First-principles data

Hf2TiN3(001) surface [Immm, #71], slab thickness = 9.4 Å / GGA-PBE / surface energy σ 2.73 J/m^2
GeSi2N4(010) surface [P2_1/m, #11], slab thickness = 5.9 Å / GGA-PBEsol / surface energy σ 2.52 J/m^2
Sc3Al2N5 [Immm], (010) surface, 8.9 Å film / GGA-PBE / surface energy σ 0.99 J/m^2
4H-Ag [P63/mmc], (0001) surface, 7.0 Å film / SCC-DFTB (tight binding) / surface energy σ 1.10 J/m^2; vs expt.: Ag (Fm-3m): mean surface energy 1.1 J/m² (solid-vapour, at the melting point)
ZnSiN2(11-20) surface [P3m1, #156], slab thickness = 13.8 Å / PET-MAD-S 1.6 (machine-learned potential) / surface energy σ 1.11 J/m^2
InAlO3 [C2/m], (001) surface, 11.7 Å film / MACE-MPA-0 (machine-learned potential) / surface energy σ 1.37 J/m^2
Ti2HfCN2(10-10) surface [P-3m1, #164], slab thickness = 8.0 Å / optB88-vdW (remark: doubtful: it includes the strain energy of another functional's geometry) / surface energy σ 3.25 J/m^2
PtNiGeSi(100) surface [Pmn2_1, #31], slab thickness = 3.6 Å / GGA-PBE (remark: doubtful: it includes the strain energy of another functional's geometry) / surface energy σ 1.06 J/m^2
Al2CS(11-20) surface [R3m, #160], slab thickness = 3.4 Å / PET-MAD-S 1.6+D3(BJ) (machine-learned potential) / surface energy σ 0.91 J/m^2
CdHgSSe(11-20) surface [P3m1, #156], slab thickness = 6.3 Å / revPBE (remark: doubtful: it includes the strain energy of another functional's geometry) / surface energy σ 0.17 J/m^2
β-NbNO(010) surface, slab thickness = 5.0 Å / GGA-PBEsol / surface energy σ 2.88 J/m^2
orthorhombic NaTaO3(001) surface [Pnma, #62], slab thickness = 10.9 Å / GGA-PBEsol / surface energy σ 1.14 J/m^2
Sc5N4P(001) surface [I4/m, #87], slab thickness = 9.5 Å / DFT-LDA (remark: doubtful: it includes the strain energy of another functional's geometry) / surface energy σ 0.94 J/m^2
Ca4AsSbO(100) surface [I4mm, #107], slab thickness = 11.4 Å / GGA-PBEsol / surface energy σ 0.91 J/m^2
Fe2Co2PtNi [Amm2], (010) surface, 3.6 Å film / PET-OMat-S (machine-learned potential) / surface energy σ 2.33 J/m^2
Ga5Sb4Bi(11-20) surface [R3m, #160], slab thickness = 4.4 Å / SevenNet-l3i5 (machine-learned potential) / surface energy σ 0.34 J/m^2